DFT results

DFT-HSE06 gives strontium selenogallate [I422] a calculated lowest direct bandgap of 2.98 eV and a calculated fundamental gap including spin–orbit effects of 2.66 eV. DFT-HSE06 predicts that MgSO3·5H2O [P1] has a calculated lowest direct bandgap of 6.62 eV. DFT-r2SCAN gives platinum aluminum niobium oxide (PtAlNbO6) [P-1] a calculated lowest direct bandgap of 1.48 eV. DFT-HSE06 predicts that beryllium aluminum carbide (Be3Al2C3) [R-3m] has a calculated lowest direct bandgap of 2.78 eV.